Calculated properties

hydroxylated m-HfO₂(1̄11), OH_t = 2.3 nm⁻² and OH_br = 2.3 nm⁻² (t = terminal, br = bridging), reaction Cr(CO)6 → Cr(CO)5* + CO (neutral ligand's displacement), periodic surface cell, 1.31 nm² by r2SCAN+rVV10 → length of the new Cr-O bond in the product 2.17 Å